a fit to the RPA's screening (on r²SCAN's bands) gives K2MgCdBr6 [P21/m] an inverse range of the screening of 1.21 Å⁻¹.
a fit to the RPA's screening (on r²SCAN's bands) gives Ba3HgCd5P6 [P31m] an inverse range of the screening of 1.23 Å⁻¹.
a fit to the RPA's screening (on r²SCAN's bands) gives ZnAl2SnN4 [I-4] an inverse range of the screening of 1.39 Å⁻¹.
a fit to the RPA's screening (on r²SCAN's bands) predicts that rock-salt SrSe [Fm-3m] has an inverse range of the screening of 1.20 Å⁻¹.
a fit to the RPA's screening (on r²SCAN's bands) gives cubic antiperovskite Sr3SbN an inverse range of the screening of 1.19 Å⁻¹.
a fit to the RPA's screening (on r²SCAN's bands) predicts that CdIn2Se4 [P-42m] has an inverse range of the screening of 1.18 Å⁻¹.
a fit to the RPA's screening (on r²SCAN's bands) predicts that CsLiZn2Br6 [P1] has an inverse range of the screening of 1.20 Å⁻¹.
a fit to the RPA's screening (on r²SCAN's bands) gives SbCl3 [Pnma] an inverse range of the screening of 1.23 Å⁻¹.
a fit to the RPA's screening (on r²SCAN's bands) gives defect chalcopyrite ZnIn2Te4 an inverse range of the screening of 1.14 Å⁻¹.
a fit to the RPA's screening (on r²SCAN's bands) gives KCdAs [P4/nmm] an inverse range of the screening of 1.16 Å⁻¹.
a fit to the RPA's screening (on r²SCAN's bands) predicts that Na5GaGe2 [P21/m] has an inverse range of the screening of 0.97 Å⁻¹.
a fit to the RPA's screening (on r²SCAN's bands) gives BaGaSiH [P3m1] an inverse range of the screening of 1.20 Å⁻¹.